Simulation summary

| crystal | symmetry | method | mean atomic volume [A^3/atom] |
|---|---|---|---|
| AgAuCu | Imm2, No. 44 | r2SCAN meta-GGA | 15.5 |
| Al2In2PAs3 | C2/m | r²SCAN+SOC | 20.0 |
| CdPtV$_6$ | Pm$\bar{3}$, No. 200 | MS-PBEl | 14.2 |
| CdCu$_2$Mg | Fm$\bar{3}$m, No. 225 | HISS+SOC | 15.8 |